r²SCAN predicts that CuPt$_2$Zr$_2$YSb$_4$ (space group Cc) has a net magnetic moment of 0.00 μB per atom.

r²SCAN gives CdSr$_4$Si$_7$ (space group C2) a net magnetic moment of 0.00 μB per atom.

r2SCAN+rVV10 gives Cd5P2I4 (space group P31m) a net magnetic moment of 0.00 μB per atom.

r2SCANh gives Ca6La6ScAl12Hf6SbO48 (space group R-3) a net magnetic moment of 0.00 μB per atom.

r2SCAN+rVV10 predicts that Bi$_2$Sn$_2$Sr (space group R-3m) has a net magnetic moment of 0.00 μB per atom.

r²SCAN predicts that HfNdSi$_4$C$_2$N$_5$ (space group Cc) (remark: 4f moments left out) has a net magnetic moment of 0.00 μB per atom.

r²SCAN predicts that Sn$_6$Cu$_6$Pb$_3$Sr$_9$Sb$_2$Se$_{32}$ (space group R3) has a net magnetic moment of 0.00 μB per atom.

r²SCAN gives PaThSbTe (space group P4/nmm) a net magnetic moment of 0.00 μB per atom.

r²SCAN gives BaC (space group I4$_1$/amd) a net magnetic moment of 0.36 μB per atom.

r2SCAN+rVV10 gives zinc-blende MnSe a net magnetic moment of 0.00 μB per atom.

r2SCAN+rVV10 gives Sn$_3$AlLi (space group P-4m2) a net magnetic moment of 0.00 μB per atom.

r²SCAN predicts that Zr$_3$CrSc$_3$MgN$_8$ (space group R-3m) (remark: the magnetic order is undecided) has a net magnetic moment of 0.00 μB per atom.

r²SCAN predicts that NiPb$_4$S$_4$ (space group P-43m) has a net magnetic moment of 0.00 μB per atom.

r²SCAN gives MgSc2Zr2N5 (space group Immm) a net magnetic moment of 0.00 μB per atom.

r²SCAN predicts that TiBe$_3$N$_3$ (space group P6$_3$/mmc) has a net magnetic moment of 0.00 μB per atom.

r²SCAN gives Cs2AlTi2BO8 (space group Pna21) a net magnetic moment of 0.00 μB per atom.

r2SCAN+U gives TiMgCu$_2$O$_4$ (space group C2/m) a net magnetic moment of 0.00 μB per atom.

GGA-PBEsol gives RhZrSi (space group P-62m) a net magnetic moment of 0.00 μB per atom.

r²SCAN gives SrLa2Nb2WO12 (space group P21/c) a net magnetic moment of 0.00 μB per atom.

r²SCAN predicts that NbTi$_3$Hf$_2$N$_6$ (space group C2/m) has a net magnetic moment of 0.00 μB per atom.

r2SCAN+rVV10 predicts that ZnBe$_5$As$_2$Se$_3$ (space group Imm2) has a net magnetic moment of 0.00 μB per atom.

r²SCAN gives Rh$_2$SrB$_2$ (space group Fddd) a net magnetic moment of 0.00 μB per atom.

r²SCAN predicts that Nb$_3$NiPb$_3$SbO$_{13}$ (space group Cc) has a net magnetic moment of 0.00 μB per atom.

HSE gives Ca2SiTeO7 (space group Imma) a net magnetic moment of 0.00 μB per atom.

r2SCAN+rVV10 predicts that Pd$_3$P$_2$Se$_6$S$_2$ (space group P-3m1) has a net magnetic moment of 0.00 μB per atom.

HSE predicts that B$_4$AsP$_3$ (space group I-42m) has a net magnetic moment of 0.00 μB per atom.

r2SCAN+rVV10 predicts that NF$_3$ (space group I-43m) has a net magnetic moment of 0.00 μB per atom.

r2SCAN+rVV10 predicts that InIrSc$_2$ (space group Fm-3m) has a net magnetic moment of 0.00 μB per atom.

r2SCAN+rVV10 predicts that Bi$_2$Sr$_3$O (space group Cmcm) has a net magnetic moment of 0.00 μB per atom.

r2SCAN+rVV10 predicts that SnAlPt (space group F-43m) has a net magnetic moment of 0.00 μB per atom.

r²SCAN gives CaPo (space group P63/mmc) a net magnetic moment of 0.00 μB per atom.

r²SCAN gives Ba4RuH10 (space group Cmmm) a net magnetic moment of 0.00 μB per atom.